Crystal & Space group & System & Functional & Remark & Result \\
\hline
low quartz (silicon(IV) oxide) & - & native O interstitial, charge +1, spin 1/2, about C1 symmetry, nucleus: O with 1 O at 1.31 Å and 1 Si at 1.78 Å, with the most spin & HSE06 & - & isotropic ¹⁷O hyperfine coupling a -41.3 MHz; axial ¹⁷O hyperfine coupling b (A∥ = a + 2b) -85.8 MHz; quadrupole coupling eQVzz/h of ¹⁷O -13.6 MHz; field-gradient asymmetry η 0.74; net spin on the atom (in its Voronoi cell) 0.475 electrons; net s spin on the atom (in its PAW sphere) 0.008 electrons \\
monoclinic hafnium(IV) oxide & P2_1/c, No. 14 & P on the O site, charge +2, spin 1/2, on the O site with 3 Hf at a mean 2.08 Å, about C1 symmetry, nucleus: O with 1 P at 1.69 Å and 3 Hf at 2.20 to 2.26 Å, 1.69 Å from the atom with the most spin & r²SCAN on HSE06 geometries & this charge is never the stable one; in a test radical the isotropic part was over 25% off the all-electron value & isotropic ¹⁷O hyperfine coupling a -21.9 MHz; axial ¹⁷O hyperfine coupling b (A∥ = a + 2b) -11.1 MHz \\
alpha-aluminum(III) oxide & - & complex of a vacancy on the Al sublattice and Ge on the Al site, charge -1, spin 1/2, about C1 symmetry, nucleus: O with 3 Al at 1.77 to 1.84 Å, 2.7 Å from the atom with the most spin & DD-PBE0 on HSE06 geometries & - & isotropic ¹⁷O hyperfine coupling a -4.89 MHz; axial ¹⁷O hyperfine coupling b (A∥ = a + 2b) -4.01 MHz; quadrupole coupling eQVzz/h of ¹⁷O 3.98 MHz; net spin on the atom (in its Voronoi cell) 0.020 electrons \\
monoclinic zirconium(IV) oxide & P2_1/c, No. 14 & C on the O site, charge -1, spin 1/2, on the O site with 4 Zr at a mean 2.21 Å, about C1 symmetry, nucleus: O with 3 Zr at 2.05 to 2.17 Å, 2.96 Å from the atom with the most spin & PBEsol on HSE06 geometries & this charge is never the stable one & isotropic ¹⁷O hyperfine coupling a -5.30 MHz; axial ¹⁷O hyperfine coupling b (A∥ = a + 2b) -3.88 MHz; quadrupole coupling eQVzz/h of ¹⁷O -0.55 MHz; net spin on the atom (in its Voronoi cell) 0.026 electrons \\
hafnon (hafnium(IV) silicate) & - & vacancy on the Si sublattice, charge +1, spin 3/2, about Cs symmetry, nucleus: O with 1 O at 1.31 Å and 2 Hf at 2.15 to 2.79 Å, 5.59 Å from the atom with the most spin & PBEsol on HSE06 geometries & this charge is never the stable one; a lower, rearranged state exists; the state is in doubt; the ground state is unsure & isotropic ¹⁷O hyperfine coupling a -6.39 MHz; axial ¹⁷O hyperfine coupling b (A∥ = a + 2b) -26.1 MHz; quadrupole coupling eQVzz/h of ¹⁷O -13.2 MHz; net spin on the atom (in its Voronoi cell) 0.456 electrons \\
β-gallium sesquioxide & C2/m, No. 12 & complex of a vacancy on the Ga sublattice and Ge on the Ga site, charge -1, spin 1/2, on the Ga site with 4 O at a mean 1.84 Å and the Ga site with 4 O at a mean 1.84 Å, about Cs symmetry, nucleus: O with 4 Ga at 1.87 to 2.12 Å, 2.56 Å from the atom with the most spin, mean of 2 alike & HSE06 & this charge is never the stable one & isotropic ¹⁷O hyperfine coupling a -7.00 MHz; axial ¹⁷O hyperfine coupling b (A∥ = a + 2b) -7.49 MHz; quadrupole coupling eQVzz/h of ¹⁷O -2.30 MHz; field-gradient asymmetry η 0.17; net spin on the atom (in its Voronoi cell) 0.040 electrons; net s spin on the atom (in its PAW sphere) 0.001 electrons \\
InGaZnO4 (indium gallium zinc oxide) & P2/m, No. 10 & Mn on the Ga site, Ga and Zn ordered in rows, charge +2, spin 1, about Cs symmetry, nucleus: O with 1 Mn at 1.67 Å and 2 Zn at 2.12 Å, 1.67 Å from the atom with the most spin & HSE06 & - & isotropic ¹⁷O hyperfine coupling a -4.04 MHz; axial ¹⁷O hyperfine coupling b (A∥ = a + 2b) -13.2 MHz; quadrupole coupling eQVzz/h of ¹⁷O 7.33 MHz; field-gradient asymmetry η 0.58; net spin on the atom (in its Voronoi cell) -0.020 electrons; net p spin on the atom (in its PAW sphere) -0.033 electrons \\
sinoite (disilicon dinitride oxide) & - & Zn on the Si site, charge -1, spin 1/2, about C1 symmetry, nucleus: O with 2 Si at 1.62 to 1.63 Å, 2.66 Å from the atom with the most spin & r²SCAN on HSE06 geometries & in a test radical the isotropic part was over 25% off the all-electron value & isotropic ¹⁷O hyperfine coupling a -8.91 MHz; axial ¹⁷O hyperfine coupling b (A∥ = a + 2b) -3.51 MHz \\